DFT results

- NaBeSb (space group P6_3/mmc, No. 194): r²SCAN+rVV10 modulus of rigidity (G) 28 GPa, Young's modulus 68 GPa
- Sc6MoO12 (space group R-3, No. 148): r2SCAN meta-GGA ΔH_f -3.49 eV/atom
- Sc3Se(023) slab (space group Cmcm, No. 63): r2SCAN meta-GGA γ_surf 1.13 J m⁻²
- Bi2MgMnO6 (space group R3, No. 146): r²SCAN+U atomic volume 12.0 A^3/atom